Na2BaGeO4 in I-42m by HSE06 -> magnetic moment 0.00 μ_B/atom
TlVCl3 in P63/mmc by r2SCAN+rVV10 -> magnetic moment 0.00 μ_B/atom
Sr2SiS4 in P21/m by r2SCAN+rVV10 -> magnetic moment 0.00 μ_B/atom
Sc3RuSi3 in Pnma by r2SCAN+rVV10 -> magnetic moment 0.00 μ_B/atom
Pd3Ga7 in Im-3m by r2SCAN -> magnetic moment 0.00 μ_B/atom
Bi2O2(SO3) in P1 by r2SCAN+rVV10 -> magnetic moment 0.00 μ_B/atom
Sr4Ta6O19 in I23 by r2SCAN+rVV10 -> magnetic moment 0.00 μ_B/atom
Cd5TeS4 in I-4 by HSE06 -> magnetic moment 0.00 μ_B/atom